| compound | space group | system | method | remark | result |
|---|---|---|---|---|---|
| 4H-SiC | P63mc | interstitial N next to interstitial O, 4H polytype, charge 0, spin 1/2, about Cs symmetry, nucleus: C with 1 N at 1.35 Å, 1 O at 1.36 Å and 2 Si at 1.89 Å, 1.35 Å from the atom with the most spin | HSE06 | this charge is never the stable one | carbon-13 contact hyperfine coupling -12.4 MHz; ¹³C anisotropic hyperfine parameter b (A∥ = a + 2b) 21.9 MHz; net unpaired spin inside the atomic Voronoi polyhedron 0.165 electrons; s-orbital spin population in the atom's PAW sphere 0.002 electrons; N$_p$↑ − N$_p$↓ in the atom's PAW sphere 0.095 electrons |
| cubic diamond (C) | - | $\mathrm{V_{C}}$, charge +1, spin 1/2, about C2v symmetry, nucleus: C with 3 C at 1.49 Å, 2.72 Å from the atom with the most spin, mean of 2 alike | PBEsol on HSE06 geometries | - | carbon-13 contact hyperfine coupling -4.61 MHz; ¹³C anisotropic hyperfine parameter b (A∥ = a + 2b) -3.52 MHz; net unpaired spin inside the atomic Voronoi polyhedron -0.031 electrons |